Calculations on a freestanding (111)-oriented ZrO₂ thin film 5 cation layers thick, cut from the ferroelectric orthorhombic Pca2_1 phase (polar axis along c, 2 O replaced by NH on each surface per 46 Å² cell) with PBEsol on r²SCAN+rVV10 geometries (remark: not checked against measurements) yield an energy of the uncleaved crystal above the bulk monoclinic phase (space group P21/c) of 52.3 meV per cation.

Calculations on a freestanding (001)-oriented HfO₂ thin film 3 cation layers thick, cut from the ferroelectric orthorhombic Pca2_1 phase (bulk polarization along c, pristine surfaces) with one-shot HSE06 on r²SCAN+rVV10 orbitals and geometries (remark: not checked against measurements) yield an energy of the uncleaved crystal above the bulk monoclinic phase (space group P21/c) of 71.9 meV per cation.

Calculations on a substrate-free Hf₀.₅Zr₀.₅O₂ film 4 cation layers thick, cut parallel to the (001) plane of the monoclinic P21/c crystal (Hf and Zr ordered on alternate planes, bare slab with its in-plane cell relaxed, areas taken before relaxation) with PBEsol on r²SCAN+rVV10 geometries (remark: not checked against measurements) yield an energy of the uncleaved crystal above the bulk monoclinic phase (space group P21/c) of 0.1 meV per cation.